DFT results

[hybrid DFT (HSE06)] MgPtH4 in Immm (remark: doubtful: it includes the strain energy of another functional's geometry): enthalpy of formation = -0.30 eV per atom